amorphous oxide of In and Ga in the atomic ratio 1:2, O atom (neighbours Ga at 1.86 Å (which has 4 O), Ga at 1.91 Å (4 O), In at 2.16 Å (5 O)), non-defective cell, melt-quench realization 1, spectrum broadened by 1 eV, photon energies calibrated using the experimental ZnO peak / r²SCAN with half a core hole (remark: such values missed their lab check; a learned potential made the glass) / O K-edge onset energy (σ = 0.25 Mb) 532.46 eV / E_centroid (O K-edge XAS, 528–548 eV) 538.78 eV / O K-edge XANES peak energy (peak 1 of 3) 534.2 eV / photon energy of O K-edge absorption peak 2 of 3 536.8 eV / hν at O K-edge XAS peak 3 of 3 539.5 eV
amorphous oxide of In and Zn in the atomic ratio 5:1, O atom (neighbours Zn at 2.06 Å (which has 5 O), In at 2.15 Å (5 O), In at 2.24 Å (6 O), In at 2.40 Å (5 O); 3.84 Å from the defect) at an O vacancy (charge 0; the missing O was bonded to 4 In; nearest metals In at 1.8 Å, In at 2.0 Å, In at 2.8 Å, In at 2.8 Å and In at 3.7 Å), 1 eV line broadening, absolute energy scale set by the measured peak of ZnO / r²SCAN with half a core hole (remark: such values missed their lab check; a learned potential made the glass; the structure isn't a minimum in HSE06; it may ionize in a larger cell; includes a lasting rearrangement of the glass) / O K-edge onset energy (σ = 0.25 Mb) 531.02 eV / E_centroid (O K-edge XAS, 528–548 eV) 538.28 eV / O K-edge XANES peak energy (peak 1 of 3) 532.7 eV / photon energy of O K-edge absorption peak 2 of 3 534.3 eV / hν at O K-edge XAS peak 3 of 3 535.7 eV
In-Ga-Zn oxide (amorphous, 2:1:1 metal atomic ratio), O atom (neighbours In at 2.07 Å (which has 5 O), In at 2.13 Å (6 O), In at 2.24 Å (6 O), In at 2.29 Å (5 O)), non-defective cell, melt-quench realization 5, spectrum broadened by 1 eV, photon energies calibrated using the experimental ZnO peak / r²SCAN with half a core hole (remark: such values missed their lab check; a learned potential made the glass) / O K-edge onset energy (σ = 0.25 Mb) 531.40 eV / E_centroid (O K-edge XAS, 528–548 eV) 538.55 eV / O K-edge XANES peak energy (peak 1 of 3) 533.5 eV / photon energy of O K-edge absorption peak 2 of 3 538.5 eV / hν at O K-edge XAS peak 3 of 3 540.4 eV
In-Ga-Zn oxide (amorphous, 1:2:1 metal atomic ratio), O atom (neighbours Ga at 1.83 Å (which has 5 O), Ga at 1.92 Å (5 O), In at 2.27 Å (6 O), In at 2.50 Å (6 O)), non-defective cell, melt-quench realization 7, spectrum broadened by 1 eV, photon energies calibrated using the experimental ZnO peak / r²SCAN with half a core hole (remark: such values missed their lab check; a learned potential made the glass) / O K-edge onset energy (σ = 0.25 Mb) 532.12 eV / E_centroid (O K-edge XAS, 528–548 eV) 539.12 eV / O K-edge XANES peak energy (peak 1 of 4) 534.2 eV / photon energy of O K-edge absorption peak 2 of 4 536.6 eV / hν at O K-edge XAS peak 3 of 4 539.0 eV / 4th peak energy in O K-XANES (of 4 peaks) 541.2 eV
a-InGaZnO4 obtained at a quenching rate of 270 K ps⁻¹, O atom (neighbours Zn at 1.93 Å (which has 4 O), Zn at 1.94 Å (3 O), Zn at 1.98 Å (4 O), In at 2.34 Å (6 O)), non-defective cell, melt-quench realization 6, spectrum broadened by 1 eV, photon energies calibrated using the experimental ZnO peak / r²SCAN with half a core hole (remark: such values missed their lab check; a learned potential made the glass) / O K-edge onset energy (σ = 0.25 Mb) 531.93 eV / E_centroid (O K-edge XAS, 528–548 eV) 538.82 eV / O K-edge XANES peak energy (peak 1 of 5) 534.8 eV / photon energy of O K-edge absorption peak 2 of 5 536.9 eV / hν at O K-edge XAS peak 3 of 5 540.6 eV / 4th peak energy in O K-XANES (of 5 peaks) 542.4 eV
In-Ga-Zn oxide (amorphous, 2:3:1 metal atomic ratio), O atom (neighbours Ga at 1.82 Å (which has 4 O), Ga at 1.88 Å (4 O), In at 2.23 Å (6 O); 1.76 Å from the defect) at an O vacancy (charge +2; the missing O was bonded to 1 In and 2 Ga; nearest metals Ga at 1.9 Å, Ga at 2.3 Å, In at 2.5 Å, In at 3.0 Å and Ga at 3.2 Å), 1 eV line broadening, absolute energy scale set by the measured peak of ZnO / r²SCAN with half a core hole (remark: such values missed their lab check; a learned potential made the glass) / O K-edge onset energy (σ = 0.25 Mb) 532.68 eV / E_centroid (O K-edge XAS, 528–548 eV) 538.77 eV / O K-edge XANES peak energy (peak 1 of 3) 535.5 eV / photon energy of O K-edge absorption peak 2 of 3 540.5 eV / hν at O K-edge XAS peak 3 of 3 546.4 eV
In-Ga-Zn oxide (amorphous, 2:1:2 metal atomic ratio), O atom (neighbours Zn at 1.91 Å (which has 4 O), Zn at 1.91 Å (4 O), In at 2.07 Å (6 O)), non-defective cell, melt-quench realization 7, spectrum broadened by 1 eV, photon energies calibrated using the experimental ZnO peak / r²SCAN with half a core hole (remark: such values missed their lab check; a learned potential made the glass) / O K-edge onset energy (σ = 0.25 Mb) 531.23 eV / E_centroid (O K-edge XAS, 528–548 eV) 538.47 eV / O K-edge XANES peak energy (peak 1 of 3) 535.1 eV / photon energy of O K-edge absorption peak 2 of 3 538.1 eV / hν at O K-edge XAS peak 3 of 3 546.1 eV
amorphous Ga-Zn oxide (Ga:Zn = 5:1), O atom (neighbours Ga at 1.84 Å (which has 3 O), Ga at 1.86 Å (4 O), Zn at 1.87 Å (4 O); 2.96 Å from the defect) at an O vacancy (charge 0; the missing O was bonded to 3 Ga; nearest metals Ga at 1.5 Å, Ga at 1.6 Å, Ga at 2.2 Å, Ga at 3.4 Å and Ga at 3.7 Å), 1 eV broadening, energy scale calibrated to ZnO's measured peak / r²SCAN with a full core hole (remark: such values missed their lab check; a learned potential made the glass) / O K-edge onset energy (σ = 0.25 Mb) 532.90 eV / E_centroid (O K-edge XAS, 528–548 eV) 538.86 eV / O K-edge XANES peak energy (peak 1 of 3) 535.2 eV / photon energy of O K-edge absorption peak 2 of 3 537.2 eV / hν at O K-edge XAS peak 3 of 3 545.7 eV
amorphous Ga-Zn oxide (Ga:Zn = 2:1), O atom (neighbours Ga at 1.84 Å (which has 5 O), Ga at 1.85 Å (4 O), Ga at 1.86 Å (4 O)), defect-free, quenched sample 3, 1 eV broadening, energy scale calibrated to ZnO's measured peak / r²SCAN with half a core hole (remark: such values missed their lab check; a learned potential made the glass) / O K-edge onset energy (σ = 0.25 Mb) 533.73 eV / E_centroid (O K-edge XAS, 528–548 eV) 539.40 eV / O K-edge XANES peak energy (peak 1 of 3) 537.1 eV / photon energy of O K-edge absorption peak 2 of 3 539.1 eV / hν at O K-edge XAS peak 3 of 3 544.3 eV
In-Ga-Zn oxide (amorphous, 3:2:1 metal atomic ratio), O atom (neighbours Ga at 1.86 Å (which has 4 O), Zn at 1.92 Å (4 O), In at 2.15 Å (5 O); 2.91 Å from the defect) at an O vacancy (charge 0; the missing O was bonded to 3 In; nearest metals In at 1.7 Å, In at 2.0 Å, In at 2.3 Å, Ga at 3.0 Å and Ga at 3.5 Å), 1 eV line broadening, absolute energy scale set by the measured peak of ZnO / r²SCAN with half a core hole (remark: such values missed their lab check; a learned potential made the glass) / O K-edge onset energy (σ = 0.25 Mb) 531.21 eV / E_centroid (O K-edge XAS, 528–548 eV) 538.86 eV / O K-edge XANES peak energy (peak 1 of 3) 535.6 eV / photon energy of O K-edge absorption peak 2 of 3 536.7 eV / hν at O K-edge XAS peak 3 of 3 544.1 eV
amorphous oxide of In and Zn in the atomic ratio 2:1, O atom (neighbours In at 2.12 Å (which has 5 O), In at 2.13 Å (5 O), In at 2.18 Å (5 O)), non-defective cell, melt-quench realization 5, spectrum broadened by 1 eV, photon energies calibrated using the experimental ZnO peak / r²SCAN with a full core hole (remark: such values missed their lab check; a learned potential made the glass) / O K-edge onset energy (σ = 0.25 Mb) 531.56 eV / E_centroid (O K-edge XAS, 528–548 eV) 538.06 eV / O K-edge XANES peak energy (peak 1 of 2) 533.1 eV / photon energy of O K-edge absorption peak 2 of 2 536.0 eV
amorphous oxide of In and Zn in the atomic ratio 1:2, O atom (neighbours Zn at 1.95 Å (which has 4 O), In at 2.02 Å (5 O), In at 2.04 Å (4 O); 2.39 Å from the defect) at an O vacancy (charge +2; the missing O was bonded to 3 In and 1 Zn; nearest metals In at 2.3 Å, Zn at 2.5 Å, In at 2.7 Å, In at 3.2 Å and In at 3.3 Å), 1 eV line broadening, absolute energy scale set by the measured peak of ZnO / r²SCAN with half a core hole (remark: such values missed their lab check; a learned potential made the glass) / O K-edge onset energy (σ = 0.25 Mb) 531.15 eV / E_centroid (O K-edge XAS, 528–548 eV) 538.47 eV / O K-edge XANES peak energy (peak 1 of 2) 533.5 eV / photon energy of O K-edge absorption peak 2 of 2 536.3 eV